Calculated properties

RPBE predicts that silicon substituted for scandium at the symmetrical Σ11 (113)[1-10] tilt boundary in Al3Sc with the L1_2 structure (areal solute density 1/1.11 nm⁻²) (remark: not checked against measurements) has a lowest segregation energy, referenced to a substitutional site in bulk Al3Sc (negative values favour segregation) of -1.13 eV.